Simulation summary

bare (111) face of copper, reaction HfCp(NMe2)3 → Hf(C5H5)(NMe2)2* + NMe2* (HfCp(NMe2)3 = (cyclopentadienyl)tris(dimethylamido)hafnium) at a full inhibitor layer of diethyl sulfide (bound by Et2S → C4H9S* + ½ H2; 2.7 per nm²), less one molecule per cell,, 1.48 nm² supercell, gas pressure 10 Pa by transition-state theory on rev-vdW-DF2//r2SCAN+rVV10 (remark: not checked against measurements; an unconfirmed saddle; the inhibitors move aside, over an unknown barrier; with estimated vibrations) => log10(k/s⁻¹) from the adsorbed state at 250 °C -4.8
bare (0001) face of ruthenium, reaction [C4H9S]* + HfCpCl3 → Cl* + [C4H9S]Hf(C5H5)Cl2 (HfCpCl3 = trichloro(cyclopentadienyl)hafnium) at a full inhibitor layer of butanethiol (bound by BuSH → C4H9S* + ½ H2; 5.7 per nm²), less one molecule per cell,, 1.57 nm² supercell, gas pressure 10 Pa by transition-state theory on optB88-vdW//r2SCAN+rVV10 (remark: not checked against measurements; from a constrained structure, not a true saddle; with estimated vibrations) => log10(k/s⁻¹) from the adsorbed state at 250 °C -2.8
a-SiO2 with a surface OH coverage of 4.1 per nm², reaction O-H* + Hf(MeCp)2Me(OMe) → O-Hf(MeCp)2Me* + MeOH (Hf(MeCp)2Me(OMe) = methoxo(methyl)bis(methylcyclopentadienyl)hafnium) at a full inhibitor layer of acetic acid (bound by AcOH + OH* → C2H3O2* + H2O; 3.4 per nm²), less one molecule per cell,, 1.45 nm² supercell, gas pressure 10 Pa by transition-state theory on optB88-vdW//r2SCAN+rVV10 (remark: not checked against measurements; one patch of a glass that a learned potential made; the slab has a lower form; with estimated vibrations) => log10(k/s⁻¹) from the adsorbed state at 250 °C 2.7
amorphous HfO2 with 6.7 OH per nm², reaction O-H* + HfCp2Me2 → O-Hf(C5H5)Me2* + CpH (HfCp2Me2 = bis(cyclopentadienyl)dimethylhafnium) at a full inhibitor layer of aniline (bound by aniline + OH* → C6H6N* + H2O; 4.2 per nm²), 1.19 nm² cell, gas at 10 Pa by transition-state theory on optB88-vdW//r2SCAN+rVV10 (remark: not checked against measurements; from a constrained structure, not a true saddle; one patch of a glass that a learned potential made; with estimated vibrations) => log10(k/s⁻¹) from the adsorbed state at 250 °C -45.4
bare (110) face of tungsten, reaction Hf(NMe2)4 → C8H23HfN4* + H* (by C-H scission; Hf(NMe2)4 = tetrakis(dimethylamido)hafnium) at a full inhibitor layer of hexamethyldisilazane (bound by SiMe3(NHSiMe3) → Si2C6H18N* + ½ H2; 2.0 per nm²), 1.48 nm² supercell, gas pressure 10 Pa by transition-state theory on optB88-vdW//r2SCAN+rVV10 (remark: not checked against measurements; an unconfirmed saddle; the inhibitors move aside, over an unknown barrier; with estimated vibrations) => log10(k/s⁻¹) from the adsorbed state at 250 °C -1.4
β-Si3N4(0001) with 6.0 OH and 6.0 NH per nm², reaction EtOH → OEt* + H* (by O-H scission, opening one of the surface's Si-N bonds; EtOH = ethanol), 1.50 nm² cell, gas at 10 Pa by transition-state theory on HSE06-D3(BJ)//r2SCAN+rVV10 (remark: r2SCAN+rVV10 missed its lab check on sticking probabilities; the slab has a lower form; with estimated vibrations) => log10(k/s⁻¹) from the adsorbed state at 250 °C -9.3
Si0.5Ge0.5(100)-(2×1), with one H on each dimer atom, reaction Ge-H* + Si2H6 → Ge-SiH2(SiH3)* + H2, 1.22 nm² cell, gas at 10 Pa by transition-state theory on optB88-vdW//r2SCAN+rVV10 (remark: r2SCAN+rVV10 missed its lab check on sticking probabilities; one random arrangement of the alloy) => log10(k/s⁻¹) from the adsorbed state at 250 °C -5.3
a-Al2O3 with a surface OH coverage of 7.2 per nm², reaction C4H12NSi* + H2 → C4H13NSi + H* at a full inhibitor layer of bis(dimethylamino)dimethylsilane (bound by SiMe2(NMe2)2 + H* → SiC4H12N* + C2H7N; 1.8 per nm²), 1.11 nm² supercell, gas pressure 10 Pa by transition-state theory on HSE06-D3(BJ)//r2SCAN+rVV10 (remark: r2SCAN+rVV10 missed its lab check on layers' densities and losses; one patch of a glass that a learned potential made; the slab has a lower form; with estimated vibrations) => log10(k/s⁻¹) from the adsorbed state at 250 °C -10.7
bare Pt(111), reaction Ru(PhEt)(Et-chd) → C16H21Ru* + H* (by C-H scission; Ru(PhEt)(Et-chd) = (1-ethyl-1,4-cyclohexadiene)(ethylbenzene)ruthenium), 1.07 nm² cell, gas at 10 Pa by transition-state theory on rev-vdW-DF2//r2SCAN+rVV10 (remark: this method missed its lab check on sticking probabilities; crowded by its periodic images; its electronic state is in doubt; the adsorbed molecule has a nearly broken bond; with estimated vibrations) => log10(k/s⁻¹) from the adsorbed state at 250 °C 4.6
clean TiN(100), reaction C2H5O* + H2 → EtOH + H* at a full inhibitor layer of ethanol (bound by EtOH → C2H5O* + ½ H2; 6.7 per nm²), 1.78 nm² supercell, gas pressure 10 Pa by transition-state theory on rev-vdW-DF2//r2SCAN+rVV10 (remark: r2SCAN+rVV10 missed its lab check on layers' densities and losses; with estimated vibrations) => log10(k/s⁻¹) from the adsorbed state at 250 °C 8.5
bare Mo(110), reaction Mo(NtBu)2(NMe2)2 → Mo(NtBu)(NMe2)2* + NtBu* (Mo(NtBu)2(NMe2)2 = bis(tert-butylimido)bis(dimethylamido)molybdenum) at a full inhibitor layer of bis(dimethylamino)dimethylsilane (bound by SiMe2(NMe2)2 → SiC6H17N2* + ½ H2; 2.0 per nm²), 1.54 nm² cell, gas at 10 Pa by transition-state theory on optB88-vdW//r2SCAN+rVV10 (remark: not checked against measurements; from a constrained structure, not a true saddle; its electronic state is in doubt; with estimated vibrations) => log10(k/s⁻¹) from the adsorbed state at 250 °C -50.1
Cu2O(100) with 5.6 bridging OH per nm² (a model of copper's native oxide), carrying the product of Mo(CO)6 → Mo(CO)5* + CO, reaction Mo(CO)5* + H2 → Mo(CO)4(H2)* + CO, 1.43 nm² cell, gas at 10 Pa by transition-state theory on optB88-vdW//r2SCAN+rVV10 (remark: not checked against measurements; a lower path may exist; the ligand could probably leave far faster unaided) => log10(k/s⁻¹) from the adsorbed state at 250 °C 1.2